Computed values

## CF3C(O)CC(CF3)O* dissociation into CC(CF3)O* and CF3CO* on Ru(0001)
harmonic transition-state theory on RPBE//rev-vdW-DF2 results
log10 of the forward rate constant in s⁻¹ (200 °C): 6.3
log10 of the forward rate constant in s⁻¹ (300 °C): 7.5
log10 of the forward rate constant in s⁻¹ (400 °C): 8.3
log10 of the backward rate constant in s⁻¹ (300 °C, per site at unit coverages): 4.4

## solid Ru(C13H19)2 (C13H19 has SMILES C=C(C)[CH-]C1=CCC2CC1C2(C)C), molecular crystal, space group P21, 2 formula units per primitive cell, hypothetical packing copied from the Fe analogue
PBE0-D4//rev-vdW-DF2 results
remark: the same calculation in rev-vdW-DF2 missed its lab check on differences between like compounds
static sublimation energy (no vibrations): 111.0 kJ/mol
sublimation enthalpy at 298 K (estimated as the static energy minus 2RT): 106.1 kJ/mol
D4 dispersion part of the static sublimation energy: 135.4 kJ/mol

## tetragonal In5IrLa (P4/mmm, #123), r²SCAN geometry
LAK results
mean Fermi velocity: 8.34 ×10⁵ m/s

## polar o-phase (Pca21) HfO2(001) with RhAl(110) top and bottom contacts shorted together, film thickness 8 cation planes, CsCl-type RhAl electrodes strained to the film, sharp interfaces, single domain, cubic fluorite reference for P, plane index increasing in the direction of P
r²SCAN+rVV10 results
remark: not checked against measurements
out-of-plane polar cation-anion offset in cation plane 2: 0.30 Å
out-of-plane polar cation-anion offset in cation plane 3: 0.31 Å
out-of-plane polar cation-anion offset in cation plane 4: 0.31 Å
out-of-plane polar cation-anion offset in cation plane 5: 0.32 Å
out-of-plane polar cation-anion offset in cation plane 6: 0.32 Å
out-of-plane polar cation-anion offset in cation plane 7: 0.33 Å